[r2SCAN+U] CsTiO2 (space group #122): calculated smallest valence-to-conduction band separation at the same k-point = 1.40 eV
[r2SCAN+rVV10] BiOsSe (space group #14): shear elastic modulus = 85 GPa, Young's modulus = 211 GPa
[DFT (PBE)] CsAl2I7 (space group #43): E_form = -0.90 eV per atom
[r2SCAN meta-GGA] Li3AuSe2 (space group #132): total magnetic moment per atom = 0.00 μ_B/atom
[HSE06 hybrid DFT] Cs2Ni3Se4 (space group #69): calculated smallest valence-to-conduction band separation at the same k-point = 2.33 eV
[r2SCAN meta-GGA] LaRhZn2 (space group #62): calculated density = 7.87 g/cc, cohesive energy = 3.71 eV per atom, electronic density of states at the Fermi level N(EF) = 0.23 per eV per atom
[r2SCAN meta-GGA] Pr2MgGe2 (space group #127): calculated density = 6.00 g/cc, energy above the lowest-energy combination of other phases = -37 meV/atom, electronic density of states at the Fermi level N(EF) = 0.34 per eV per atom
[DFT (PBE)] lithium cesium tungstate (CsLiWO4) (space group #146): calculated density = 4.27 g/cc, energy above the lowest-energy combination of other phases = -53 meV/atom, cohesive energy = 5.61 eV per atom
[HSEsol] AgInAl4Se8 (space group #5): calculated smallest valence-to-conduction band separation at the same k-point = 1.75 eV, calculated density = 4.58 g/cc, energy above the lowest-energy combination of other phases = 12 meV/atom
[r2SCAN meta-GGA] CaCu2Ge2 (space group I4/mmm): calculated density = 6.02 g/cc, cohesive energy = 3.94 eV per atom, electronic density of states at the Fermi level N(EF) = 0.30 per eV per atom
[DFT (PBE)] B2 ScRu (space group Pm-3m): calculated density = 7.33 g/cc, energy above the lowest-energy combination of other phases = -101 meV/atom, cohesive energy = 5.95 eV per atom, electronic density of states at the Fermi level N(EF) = 0.98 per eV per atom [measured: density 7.4 g/cm³ (B2)]
[r2SCAN meta-GGA] Cs2KLaCl6 (space group #225): total magnetic moment per atom = 0.00 μ_B/atom